First-principles data

## tetragonal Hf₀.₅Zr₀.₅O₂:Y,Nb (P42/nmc, 12.5% Y and 12.5% Nb relative to all cations), unstressed, disorder represented by a single Hf₁₂Zr₁₂Y₄Nb₄O₆₄ quasirandom cell
HSE06 on r2SCAN+rVV10 geometries results
remark: not checked against measurements
highest filled level relative to the polar Pca21 phase's (aligned at the anions): -0.11 eV
lowest empty level relative to the polar Pca21 phase's (aligned at the anions): 0.16 eV

## Al-doped HfO₂/SiO₂ bilayer on the Si(001) substrate, Al atom (bonded to 5 O at 1.80 to 2.06 Å; 1.7 Å into the amorphous HfO2 from the SiO2/HfO2 interface nearest the channel's upper face) in a stack
PBEsol ΔSCF on HSE06 geometries results
remark: atoms' shifts narrowly missed their lab check; one small model of the interface; a final state kept from drawing electrons into an empty level
core-level Al 2p binding energy (from the valence band maximum of Si, calibrated to one measured line): 75.45 eV